{"formula": "rhombohedral Fe₈MoTi₃", "sg": "No. 160", "case": "(101̄4) face", "xc": "r²SCAN", "γ_surf [J m-2]": 2.7}